Computed values

Crystal, Symmetry, Method, Result
intermetallic Zr3Ir2CuAl3, P-62m, r2SCAN, states at the Fermi level per eV per atom of its element (Zr 4d) 0.43; states at the Fermi level per eV per atom of its element (Ir 5d) 0.40; states at the Fermi level per eV per atom of its element (Cu 3d) 0.053; states at the Fermi level per eV per atom of its element (Al 3p) 0.19
ScCu2Si3 (scandium copper silicide), C2/m, r2SCAN, interband ε2 (3 eV) 18; interband ε2 (5 eV) 9.1
K3Y3TcO8 (potassium yttrium technetium oxide), R-3m, HSE06, calculated band gap 3.5 eV
intermetallic Ba2Ir3PdSn4, P-4m2, r2SCAN, colour CIELAB (L*) 77; colour CIELAB (a*) -1; colour CIELAB (b*) 10; colour CIELAB (C*) 10
Ho2CuB4O10, P21/c, r²SCAN+U, "electrons per atom (filled shells, Ho 5d) 1.2; band centre from the valence band top (filled shells, Ho 5d) -3.39 eV; electrons per atom (filled shells, Cu 3d) 9.2; band centre from the valence band top (filled shells, Cu 3d) -3.44 eV; electrons per atom (filled shells, B 2p) 1.0; band centre from the valence band top (filled shells, B 2p) -5.77 eV"
intermetallic Mg5Rh4Ga2, P-1, r2SCAN, elastic constant (C45) 7.1 GPa; elastic constant (C46) 4.2 GPa; elastic constant (C56) -13.2 GPa
Ti6N (titanium nitride), P-31m, r2SCAN, "electrons per atom (filled shells, Ti 3d) 2.8; band centre from the Fermi level (filled shells, Ti 3d) -1.30 eV; electrons per atom (filled shells, N 2p) 4.2; band centre from the Fermi level (filled shells, N 2p) -5.23 eV"
MgZn2N2 (magnesium zinc nitride), P-3m1, r2SCAN, field gradient Vzz (Mg) 0.175 ×10²¹ V/m²; field gradient's asymmetry (Mg) 0.00; quadrupole coupling size (Mg) 0.840 MHz; highest NQR line (Mg) 0.252 MHz; field gradient Vzz (Zn) 7.71 ×10²¹ V/m²; field gradient's asymmetry (Zn) 0.00
intermetallic Au2AgIn, Pmmn, HSE06, calculated band gap 0.0 eV
intermetallic Mg2Ni2In, C2/c, r2SCAN, volume 16 Å³ per atom
CsRb(SeH)2, I4/m, r²SCAN with spin–orbit coupling, valence spin splitting 0.00 meV; valence spin splitting coefficient α 0.00 eV Å; conduction spin splitting 0.00 meV; conduction spin splitting coefficient α 0.00 eV Å
intermetallic Y2Ni3Ga4Al, P-4m2, r2SCAN, field gradient Vzz (Y) 4.32 ×10²¹ V/m²; field gradient's asymmetry (Y) 0.10; field gradient Vzz (Al) -0.64 ×10²¹ V/m²; field gradient's asymmetry (Al) 0.00; quadrupole coupling size (Al) 2.28 MHz; highest NQR line (Al) 0.684 MHz
Ag6GeO4(SeO4), I41/amd, r2SCAN, mean Bader basin volume (Ag) 18.3 Å³; mean Bader basin volume (Ge) 7.5 Å³; mean Bader basin volume (Se) 8.1 Å³; mean Bader basin volume (O) 13.0 Å³
Cu2FeO4 (copper iron oxide), I41/amd, r²SCAN+U, absorption of a small sphere in water (400 to 700 nm) 7.3 μm²/μm³; absorption of a small sphere in water (700 to 1350 nm) 4.7 μm²/μm³
Sn2IF3, Cmcm, r2SCAN, bulk over shear modulus 2.13; longitudinal sound speed 2.49 km/s; transverse sound speed 1.34 km/s; mean sound speed 1.49 km/s; Debye temperature 156 K; minimum lattice thermal conductivity 0.35 W/(m K)
NaYI4 (sodium yttrium iodide), P2/m, r²SCAN+rVV10, mean Bader charge (Na) 0.86 e; mean Bader charge (Y) 1.98 e; mean Bader charge (I) -0.71 e